Simulation summary

Y2TaNbO8 [No. 3] | HSE06@PBE | calculated minimum direct energy gap 5.873 eV